First-principles data

We ran r2SCAN+rVV10 on TiAuZnGa [Pmmm] and found that its enthalpy of formation is -0.39 eV atom⁻¹.
We ran PBEsol on HfVN2 [P-6] and found that its enthalpy of formation is -1.30 eV atom⁻¹.
When Rb2KInI2Br2 [P2/m] is calculated with PBEsol, the enthalpy of formation is -1.45 eV atom⁻¹.
We ran r2SCAN+rVV10 on ScGeO [P4/nmm] and found that its enthalpy of formation is -2.07 eV atom⁻¹.
When CaSnS2 [P4/mmm] is calculated with PET-OMat-S (machine-learned potential), the enthalpy of formation is -1.28 eV atom⁻¹.
We ran PBEsol on TiTaNi2Si2 [Amm2] and found that its enthalpy of formation is -0.44 eV atom⁻¹.
When Sn2SeS [I41/amd] is calculated with HSE06, the enthalpy of formation is -0.36 eV atom⁻¹.
We ran BEEF-vdW on Mg2NbAg3 [P4/mmm] and found that its enthalpy of formation is 0.02 eV atom⁻¹.
When Y2Ir2Cu [Immm] is calculated with HSE06, the enthalpy of formation is -0.74 eV atom⁻¹.
When Heusler NbCo2Al [Fm-3m] is calculated with SevenNet-0 (machine-learned potential), the enthalpy of formation is -0.44 eV atom⁻¹.
When CdGa4Bi4Te [R3m] is calculated with MACE-MPA-0 (machine-learned potential), the enthalpy of formation is -0.08 eV atom⁻¹.
We ran PBEsol on CsC2N2Br [R-3m] and found that its enthalpy of formation is 0.09 eV atom⁻¹.
When Cu2GeS2Te [Imm2] is calculated with SevenNet-l3i5 (machine-learned potential), the enthalpy of formation is -0.24 eV atom⁻¹.
We ran MACE-MPA-0 (machine-learned potential) on GaAl3N2P2 [P3m1] and found that its enthalpy of formation is -0.57 eV atom⁻¹.
We ran r2SCAN+D3(BJ)-ATM on CaAu2SiSTe3 [Cm] and found that its enthalpy of formation is -0.54 eV atom⁻¹.
We ran WC on VFe3 [Pm-3m] (remark: doubtful) and found that its enthalpy of formation is -0.07 eV atom⁻¹.
When CoC2N2S2 [C2/m] is calculated with LDA (remark: doubtful: it includes the strain energy of another functional's geometry), the enthalpy of formation is 0.22 eV atom⁻¹. As measured, it has a formation enthalpy of 101 kJ/mol (298 K).
We ran r²SCAN on Ga7P2As2Sb3 [R3m] and found that its enthalpy of formation is -0.31 eV atom⁻¹.
When CdHg3Te4 [P-4m2] is calculated with revTPSS, the enthalpy of formation is -0.16 eV atom⁻¹.
When Rb2CaThS4 [P2/m] is calculated with PBEsol, the enthalpy of formation is -1.83 eV atom⁻¹.
When SrN3Br [P21/m] is calculated with vdW-DF-cx, the enthalpy of formation is -1.20 eV atom⁻¹.
When SrLaCo [Cmcm] is calculated with MACE-MPA-0 (machine-learned potential), the enthalpy of formation is -0.01 eV atom⁻¹.
We ran AM05 on Co3RuPd4Si4 [I-42m] (remark: doubtful: it includes the strain energy of another functional's geometry) and found that its enthalpy of formation is -0.55 eV atom⁻¹.
When MgZnZr6O2 [Fm-3m] is calculated with PBEsol, the enthalpy of formation is -1.15 eV atom⁻¹.